First-principles data

Within r2SCAN+U+rVV10, Bi3NiO6 (P-1) is found to have a D$_{calc}$ of 8.83 g/cm^3 and an energy above the convex hull of competing phases of 123 meV atom⁻¹. rock-salt ScAs was studied in r2SCAN+rVV10, where its D$_{calc}$ equals 4.90 g/cm^3, its energy above the convex hull of competing phases equals -405 meV atom⁻¹, its energy of cohesion equals 5.25 eV atom⁻¹ and its electronic DOS g(E$_F$) equals 0.11 per eV per atom. When it is measured, the cohesive energy is 227 kcal/mol, or 4.92 eV per atom (six-coordinate structure). HgNiO$_3$ (R$\bar{3}$c) was studied in r²SCAN, where its D$_{calc}$ equals 9.83 g/cm^3, its energy above the convex hull of competing phases equals 225 meV atom⁻¹, its energy of cohesion equals 3.20 eV atom⁻¹ and its electronic DOS g(E$_F$) equals 0.22 per eV per atom. NiAs-type VTe (P6$_3$/mmc) was studied in r2SCAN+rVV10, where its D$_{calc}$ equals 6.53 g/cm^3, its energy above the convex hull of competing phases equals -76 meV atom⁻¹ and its energy of cohesion equals 4.33 eV atom⁻¹. Within r2SCAN+rVV10, IrSi$_2$O$_6$ (P$\bar{1}$) (spin-restricted) is found to have a D$_{calc}$ of 5.20 g/cm^3, an energy of cohesion of 6.01 eV atom⁻¹ and an electronic DOS g(E$_F$) of 0.121 per eV per atom. Within r²SCAN, NiCrO$_3$ (R$\bar{3}$) is found to have a D$_{calc}$ of 5.58 g/cm^3, an energy above the convex hull of competing phases of 21 meV atom⁻¹ and an energy of cohesion of 5.08 eV atom⁻¹. CuSnP (Pnma) was studied in r2SCAN+rVV10, where its D$_{calc}$ equals 5.83 g/cm^3, its energy of cohesion equals 3.73 eV atom⁻¹ and its electronic DOS g(E$_F$) equals 0.036 per eV per atom. Within r²SCAN, Ba$_3$CuRu$_2$O$_9$ (Cmcm) is found to have a D$_{calc}$ of 6.66 g/cm^3, an energy above the convex hull of competing phases of -37 meV atom⁻¹ and an energy of cohesion of 5.21 eV atom⁻¹.